Al2Ga4P3As3 in Cm
functional: r2SCANh
remark: doubtful: it includes the strain energy of another functional's geometry
excess enthalpy over a mechanical mixture of P3m1 Ga2PAs and P3m1 Al2PAs: 2.697 meV atom⁻¹